{"formula": "film of Pb(111) on ZrO2(110) (polar orthorhombic hafnia structure)", "xc": "r2SCAN+rVV10", "interfacial distance [angstrom]": 2.61}